Formula, Space group, System, Theory, Remark, Result
rhombohedral Al2Mo5, #166, -, DFT (LDA), -, density of states within about 0.2 eV of the Fermi level 0.901 states/eV per atom
Ni4N3, I4/mmm, -, SevenNet-l3i5 (machine-learned potential), -, elastic constant C44 36.30 GPa; Poisson's ratio (Hill average) 0.408; longitudinal speed of sound in a polycrystal 6.129 km/s; transverse speed of sound in a polycrystal 2.414 km/s; elastic Debye temperature 392.3 K
tetragonal CoOF, #92, FM configuration, DFT (LDA), -, largest spin moment on one atom 0.762 μB; density of states within about 0.4 eV of the Fermi level 0.831 states/eV per atom; spin polarisation near the Fermi level 10.09 %
monoclinic NiVO4, #12, under uniaxial strain of +1.5% in the [010] direction, DFT (r2SCAN), -, volume 11 Å³/atom
orthorhombic TlOBr, #59, same cell size and shape as TlOCl, rev-vdW-DF2, -, bulk modulus 55 GPa
tetragonal ordered CeSeBr0.5Cl0.5, #115, under uniaxial strain of +2% in the [001] direction, PET-OMat-S (machine-learned potential), -, "energy relative to the unstrained cell 3.030 meV/atom; uniaxial stress, positive in tension 1.841 GPa"
BaGa2B2O7, Cmcm, "-4.5% biaxial strain in the (001) plane, other dimensions held", DFT (r2SCAN), -, "energy relative to the unstrained cell 46.72 meV/atom; mean in-plane stress, positive in tension -14.26 GPa"
rhombohedral In2B2PSb3, #160, -, mBEEF, -, density of states within about 0.4 eV of the Fermi level 0.335 states/eV per atom
triclinic C14H6Br2O2, #2, under 8 GPa, GW (G0W0@PBEsol), -, computed smallest direct gap 2.082 eV
tetragonal In2BiP, #115, -, DFT (LDA), -, bulk modulus 51 GPa
tetragonal Sr2FePbO6, #87, -, DFT (LDA), not the ground state, computed band gap 0.0 eV
rhombohedral Ta3WB3, #160, under uniaxial strain of +1.5% in the [0001] direction, DFT (r2SCAN), -, "density of states within about 0.2 eV of the Fermi level 0.384 states/eV per atom; energy relative to the unstrained cell 2.545 meV/atom; uniaxial stress, positive in tension 4.471 GPa"
6H-SiC, #186, input structure: variant 1 in space group P63mc, optB88-vdW, doubtful: it includes the strain energy of another functional's geometry, energy relative to the R3m structure -0.43 meV/atom
monoclinic Zr2TaTe6, #12, -, hybrid DFT (HSE06), doubtful: it includes the strain energy of another functional's geometry, energy of formation -0.8 eV/atom
tetragonal HfTe, #129, -, HISS, -, computed band gap 0.0 eV
orthorhombic ordered W0.75Mo0.25Se1.5Te0.5, #25, under +4.5% shear between [010] and [001], rev-vdW-DF2, -, mean electron mass 0.69 m_e